Calculations on the hydrolysis of the Si–O bond of Si(OH)3-OH in aqueous solution (2 additional explicit water molecules, pure water, associative mechanism) with LC-ωPBE-D3(BJ)/SMD//B3LYP-D4 (remark: this method missed its lab check; in ωB97M-V/SMD it lies below a neighboring minimum, so is no barrier from that side) yield a relative Gibbs free energy of TS1 (Si-O bond forming and 2 H transfers, 25 °C, separated reactants set to zero) of 93.7 kJ/mol and a free energy of the second transition state (Si–O bond breaking and 2 hydrogen transfers) with respect to the isolated reactants at 25 °C of 94.2 kJ/mol.